First-principles data

| Crystal | Symmetry | Case | Functional | Remark | Result |
|---|---|---|---|---|---|
| diamond cubic Si | Fd-3m, #227 | (Zn<sub>Si</sub> + Cu<sub>i</sub>) complex, charge +1, spin 1, about C3v symmetry, nucleus: Si with 4 Si at 2.35 Å, 3.83 Å from the atom with the most spin, mean of 3 alike | hybrid DFT (HSE06) | the ground state is unsure; probably depends on the cell's size; the isotropic part lacks core polarization | ²⁹Si principal hyperfine coupling constant (smallest in magnitude) -2.33 MHz; middle principal silicon-29 HFC value by magnitude -2.45 MHz; largest-magnitude principal value of the ²⁹Si hyperfine tensor -9.93 MHz |
| fragmentation of the adsorbed Ru(TMM)(CO) complex into surface-bound Ru(CO) and TMM species on the ruthenium (10-11) surface | - | tmm: trimethylenemethane | r2SCAN+rVV10//rev-vdW-DF2 | the same calculation in rev-vdW-DF2 missed its lab check; no saddle was found on the path | barrier along the proposed path, relative to the adsorbed reactant 0.69 eV |